Simulation summary

Sr2MnO3 (C2/m) by GGA-PBEsol -> mean atomic volume 14.2 Å3/atom